PdCa₂Se in R3̄m, No. 166; r²SCAN; lowest zone-center optical phonon frequency (negative if imaginary) 92.04 cm⁻¹; mean phonon thermal conductivity κ_ph at a temperature of 300 K 1.904 W/m·K; in-plane (⊥ c) lattice thermal conductivity at 300 K 1.747 W/m·K; κ_L,c(300 K) 2.217 W/m·K; κ_l,avg (300 K, no isotope scattering) 1.933 W/m·K
half-Heusler SnPtZr, uniaxial strain ε = -3% along [001]; PET-OMAD-S (machine-learned potential); lowest zone-center optical phonon frequency (negative if imaginary) 167.0 cm⁻¹